With HSE06 on r²SCAN geometries, we obtain for an O atom (bonded to 3 In and 1 Ga; 2.75 Å from the defect) at an O vacancy (charge 0; the missing O was bonded to 2 In and 2 Zn; nearest metals Zn at 1.7 Å, In at 1.9 Å, In at 2.1 Å, Zn at 2.6 Å and Zn at 3.2 Å) in amorphous phase of InGaZnO4 (270 K/ps quench) (remark: such values missed their lab check; a learned potential made the glass) a nuclear quadrupole coupling constant C_Q of ¹⁷O of -2.92 MHz.

With one-shot HSE06 on r²SCAN+rVV10 orbitals and geometries, we obtain for a free-standing (111) slab of monoclinic (P21/c) Hf0.5Zr0.5O2 with 2 cation layers (Hf and Zr in alternate planes, with 4 H2O taken up on each face per 49 Å² cell) (remark: not checked against measurements; sensitive to the arrangement of H; the k-mesh can miss a band edge) an electron affinity (E_vac − bulk EC), higher-E_vac face of 1.80 eV and an electron affinity χ of the lower-E_vac face, referenced to the bulk conduction band minimum of 1.64 eV.